1. NaLiTe [P6_3/mmc], without spin polarization: DFT (r2SCAN) shear modulus of elasticity 15 GPa, E 37 GPa
2. Li2SiO3 [C2/m]: DFT (r2SCAN) shear modulus of elasticity 118 GPa, E 280 GPa
3. K2NaYF6 [Fm-3m]: DFT (r2SCAN) shear modulus of elasticity 21 GPa, E 54 GPa
4. MgWRh6 [Fm-3m]: DFT (r2SCAN) shear modulus of elasticity 136 GPa, E 347 GPa
5. VBeSi [P6_3/mmc]: DFT (r2SCAN) shear modulus of elasticity 98.8 GPa, E 248 GPa
6. Ni2In3Sn [Fmm2]: DFT (r2SCAN) shear modulus of elasticity 35 GPa, E 94 GPa
7. InGa3O3N2 [P6_3mc]: DFT (r2SCAN) shear modulus of elasticity 89 GPa, E 230 GPa
8. La2Pt7 [R-3m], without spin polarization: DFT (r2SCAN) shear modulus of elasticity 62 GPa, E 166 GPa
9. ZrPdAl [P-62m]: DFT (r2SCAN) shear modulus of elasticity 63 GPa, E 164 GPa
10. NbRhGe [Pnma]: DFT (r2SCAN) shear modulus of elasticity 98.7 GPa, E 258 GPa
11. V4Zn5 [I4/mmm]: DFT (r2SCAN) shear modulus of elasticity 59 GPa, E 151 GPa
12. Pd5Ga3 [Pbam]: DFT (PBE) shear modulus of elasticity 36.6 GPa, E 101 GPa